compound & space group & system & method & electronic DOS in a window of about ±0.4 eV centered on the Fermi energy [states/eV per atom] \\
\hline
WTi & Pm-3m & neutral titanium antisite on the tungsten site, cell size N_atoms = 32 & DFT-r2SCAN & 1.443 \\